First-principles data

According to r2SCAN+rVV10, Ga2SnS3 (space group P3m1) has a calculated Kane energy at the minimum direct band gap of 2.00 eV. According to r2SCAN+rVV10, CsGa2SbTe2 (space group P-4m2) has a calculated Kane energy at the minimum direct band gap of 1.58 eV. According to r2SCAN, Zn2Sn3Te5 (space group R3m) has a calculated Kane energy at the minimum direct band gap of 0.42 eV. At the r2SCAN level, AgThNTe (space group P4/nmm) (gap: HSE06, wavelength: 795, thickness: 500) shows a calculated Kane energy at the minimum direct band gap of 4.50 eV. At the r2SCAN+rVV10 level, KCdCl3 (space group Pnma) (gap: HSE06, wavelength: 589, thickness: 500) shows a calculated Kane energy at the minimum direct band gap of 2.04 eV. According to r2SCAN, HgP2 (space group P6_3/mmc) has a calculated Kane energy at the minimum direct band gap of 1.67 eV and a calculated optical absorption edge minus bandgap of 0.23 eV. At the r2SCAN+rVV10 level, Pt5Hf4SnS20 (space group C2/m) (gap: G0W0, wavelength: 1310, thickness: 500) shows a calculated Kane energy at the minimum direct band gap of 0.02 eV. At the r2SCAN+rVV10 level, InTeBr (space group P3m1) shows a calculated Kane energy at the minimum direct band gap of 7.93 eV. At the r2SCAN+rVV10 level, Al6(C3H8N6)F20·2H2O (space group P1) (gap: HSE06, wavelength: 200, thickness: 500) shows a calculated Kane energy at the minimum direct band gap of 0.02 eV. According to r2SCAN, Rb3NaCuSiAs3 (space group P-6) has a calculated Kane energy at the minimum direct band gap of 0.00 eV. According to r2SCAN+U, Ba2CuO3 (space group C2/m) has a calculated Kane energy at the minimum direct band gap of 1.30 eV, a calculated optical absorption edge minus bandgap of 0.07 eV, a birefringence at 589 nm of 2.635 and a RI at 589 nm of 2.15. According to r2SCAN, Ba3InP3 (space group Pnma) (gap: G0W0, wavelength: 589, thickness: 50) has a calculated Kane energy at the minimum direct band gap of 0.00 eV. At the r2SCAN level, HfSn6S8 (space group Fm-3m) shows a calculated Kane energy at the minimum direct band gap of 2.36 eV. At the r2SCAN level, Ca9Hg11O20 (space group P-1) (gap: HSE06, wavelength: 589, thickness: 500) shows a calculated Kane energy at the minimum direct band gap of 0.01 eV. At the r2SCAN+U level, Sr2NbVO6 (space group I4/m) shows a calculated Kane energy at the minimum direct band gap of 0.00 eV, a calculated optical absorption edge minus bandgap of 1.79 eV, a birefringence at 589 nm of 0.146 and a RI at 589 nm of 2.83. At the r2SCAN+rVV10 level, MnZnAl3Sb3Te2 (space group R3m) (gap: HSE06, wavelength: 248, thickness: 500) shows a calculated Kane energy at the minimum direct band gap of 0.05 eV. According to r2SCAN, Sc3MoN4 (space group P2/c) (gap: HSE06, wavelength: 589, thickness: 500) has a calculated Kane energy at the minimum direct band gap of 0.00 eV. According to r2SCAN, YIn2N3 (space group Cmc2_1) has a calculated Kane energy at the minimum direct band gap of 1.65 eV and a calculated optical absorption edge minus bandgap of 0.13 eV. At the r2SCAN level, Zr2O3S (space group P4/nmm) shows a calculated Kane energy at the minimum direct band gap of 0.00 eV. According to r2SCAN, YSiHBrF3 (space group P2/m) has a calculated Kane energy at the minimum direct band gap of 5.19 eV. At the r2SCAN+rVV10 level, GeAsH (space group P3m1) shows a calculated Kane energy at the minimum direct band gap of 15.62 eV. According to r2SCAN, K6LiCu3Si2As6 (space group R32) has a calculated Kane energy at the minimum direct band gap of 0.07 eV. According to r2SCAN+U, monoclinic CuO (space group C2/c) has a calculated Kane energy at the minimum direct band gap of 0.00 eV, a calculated optical absorption edge minus bandgap of 0.71 eV, a birefringence at 589 nm of 1.468 and a RI at 589 nm of 3.11. As measured, it has a size of the birefringence of 0.54 (tenorite, single crystal) and a refractive index of 2.54 (extrapolated to infinite wavelength). According to r2SCAN+U, 2H-CuFeO2 (space group P6_3/mmc) has a calculated Kane energy at the minimum direct band gap of 0.06 eV, a calculated optical absorption edge minus bandgap of 0.10 eV, a birefringence at 589 nm of 0.363 and a RI at 589 nm of 2.78. According to r2SCAN+rVV10, ordered Ga0.5Al0.5Sb (space group P-4m2) has a calculated Kane energy at the minimum direct band gap of 8.83 eV. At the r2SCAN+U level, Ti2O3 (space group Fddd) shows a calculated Kane energy at the minimum direct band gap of 0.18 eV, a calculated optical absorption edge minus bandgap of 0.01 eV, a birefringence at 589 nm of 0.948 and a RI at 589 nm of 1.46. At the r2SCAN+U level, Fe5O6 (space group Cmc2_1) shows a calculated Kane energy at the minimum direct band gap of 0.06 eV, a calculated optical absorption edge minus bandgap of 1.32 eV, a birefringence at 589 nm of 0.101 and a RI at 589 nm of 2.83. According to r2SCAN, β-MgMoO4 (space group C2/m) has a calculated Kane energy at the minimum direct band gap of 0.00 eV. According to r2SCAN+U, Lu2CuMnO6 (space group P2_1/c) has a calculated Kane energy at the minimum direct band gap of 0.00 eV, a calculated optical absorption edge minus bandgap of 0.34 eV, a birefringence at 589 nm of 0.337 and a RI at 589 nm of 2.89. According to r2SCAN, Ga6TeSe4S4 (space group Pmmn) has a calculated Kane energy at the minimum direct band gap of 0.15 eV. At the r2SCAN level, ordered In0.5Al0.5S (space group R3m) shows a calculated Kane energy at the minimum direct band gap of 2.78 eV. According to r2SCAN, Ba2Pb2ZrO6 (space group R-3) has a calculated Kane energy at the minimum direct band gap of 0.18 eV.